Simulation summary

* MgAg2Sn (No. 123), neutral interstitial C, 32-atom cell: PBEsol DOS within ~0.4 eV of EF 0.310 states/eV per atom
* W2MoVS8 (No. 44), P replacing S (site 3 of 4), 1 in 16: r2SCAN DOS within ~0.4 eV of EF 0.390 states/eV per atom
* Sc4AsTeSe3 (Cm): PBEsol DOS within ~0.4 eV of EF 0.319 states/eV per atom, Voigt–Reuss–Hill shear modulus 43.09 GPa, isotropic Young's modulus in the Voigt–Reuss–Hill (VRH) scheme 105.5 GPa, ω_max(Γ) of the simulation cell 272.0 cm⁻¹, mixing energy relative to Sc4AsSe4 and Sc4AsTe4 in the I4/m structure 20.32 meV atom⁻¹, Hill-averaged Poisson ratio 0.224
* Ti3Rh2NiGaAl2 (No. 38): HSE06 (remark: doubtful: the average over energy may be far from the value at the Fermi level itself, and can even change the other way) DOS within ~0.4 eV of EF 0.212 states/eV per atom
* niccolite (NiAs): LDA DOS within ~0.4 eV of EF 0.590 states/eV per atom
* Hf5Si3 (No. 193), Sn replacing Si, 1 in 18: LDA DOS within ~0.4 eV of EF 0.508 states/eV per atom
* Pt5S4Se6 (No. 164), neutral native S interstitial, 45-atom cell: rVV10 DOS within ~0.4 eV of EF 0.246 states/eV per atom
* A15 Nb3Ge: r²SCAN+D3(BJ) DOS within ~0.4 eV of EF 1.050 states/eV per atom
* Mg14InSn (P4/mmm), Ga substituting for Mg (site 2 of 5), 1 in 28: PBEsol DOS within ~0.4 eV of EF 0.404 states/eV per atom
* SrMg2InGe (I4mm), neutral Mg-on-In antisite, 25-atom cell: r2SCAN DOS within ~0.4 eV of EF 0.247 states/eV per atom
* TiNb2As (No. 1): PBEsol (remark: doubtful: it relaxed to a cell whose proportions differ from the given one's by over 8%) DOS within ~0.4 eV of EF 0.811 states/eV per atom
* PtAu (P4/nmm): SG4 DOS within ~0.4 eV of EF 0.895 states/eV per atom
* Sc4SeS3 (No. 194), neutral S vacancy (site 2 of 2), 48-atom cell: r2SCAN DOS within ~0.4 eV of EF 0.482 states/eV per atom
* Pd9Al2Bi (No. 123): PBEsol DOS within ~0.4 eV of EF 0.566 states/eV per atom
* CrZr2TaC4 (Cmmm): r²SCAN+rVV10 DOS within ~0.4 eV of EF 0.206 states/eV per atom, spin polarization near the Fermi level 23.24 %, maximum atom-resolved spin moment 2.459 μB
* Au3In4 (No. 220): r2SCAN (remark: doubtful) DOS within ~0.4 eV of EF 0.282 states/eV per atom
* Sr2NbO4 (No. 139), In replacing Nb, 1 in 5: PBEsol DOS within ~0.4 eV of EF 0.262 states/eV per atom
* PdP3 (No. 204), As replacing P, 1 in 24: LDA DOS within ~0.4 eV of EF 0.395 states/eV per atom
* Sc4STe5 (P-1), As substituting for Te (site 1 of 3), 1 in 15: OFR2 DOS within ~0.4 eV of EF 0.271 states/eV per atom
* Zr6GaAl (No. 187): LDA DOS within ~0.4 eV of EF 0.920 states/eV per atom
* SrMg6AlIn (No. 99): HSE06 DOS within ~0.4 eV of EF 0.323 states/eV per atom, mixing energy relative to SrMg6Al2 and SrMg6In2 in the P4/mmm structure -0.448 meV atom⁻¹
* Ag5Cu4 (No. 139), Ni replacing Cu (8-fold site), 12.5% Ni: HSE06 DOS within ~0.4 eV of EF 0.261 states/eV per atom
* Sc3O (No. 182): r2SCAN DOS within ~0.4 eV of EF 1.169 states/eV per atom
* Hf4TaC3N2 (No. 8), neutral N vacancy (next to 4 Hf and 2 Ta), 30-atom cell: r2SCAN DOS within ~0.4 eV of EF 0.246 states/eV per atom
* CaAuMgZnGa (No. 5): vdW-DF3-opt1 DOS within ~0.4 eV of EF 0.456 states/eV per atom
* TiMoCN (No. 186), neutral N vacancy, 32-atom cell: r2SCAN DOS within ~0.4 eV of EF 0.367 states/eV per atom, spin polarization near the Fermi level 10.56 %, cell spin magnetic moment 8.356 μB, maximum atom-resolved spin moment 0.529 μB
* Nb4GeC2Sb (P-6m2), Al substituting for Ge, 1 in 4: HSE06 DOS within ~0.4 eV of EF 0.378 states/eV per atom
* La5Sn3Br (No. 193), neutral Br vacancy, 36-atom cell: LDA DOS within ~0.4 eV of EF 0.883 states/eV per atom
* SrCuMnSe3 (No. 11): HSE06 DOS within ~0.4 eV of EF 0.205 states/eV per atom, spin polarization near the Fermi level 89.43 %, maximum atom-resolved spin moment 4.161 μB
* Pd3CuSe6 (No. 146), Cl replacing Se (site 1 of 2), 1 in 24: PBEsol DOS within ~0.4 eV of EF 0.448 states/eV per atom
* Hf3ZrN2 (No. 164), W replacing Zr, 1 in 6: HSE06 DOS within ~0.4 eV of EF 0.456 states/eV per atom
* Nb2TiC3 (No. 12): r²SCAN+SOC DOS within ~0.4 eV of EF 0.325 states/eV per atom